First-principles data

Calculations on Cd3Zn4Te7 [R3m] with r2SCAN meta-GGA (remark: without LO-TO splitting) yield an ω_max(Γ) of 195 cm-1.
With SevenNet-0 (machine-learned potential), we obtain for MgHg2ZnSe4 [R3m] (+2.4% strain along [0001], no Poisson relaxation) (remark: without LO-TO splitting) an ω_max(Γ) of 247 cm-1.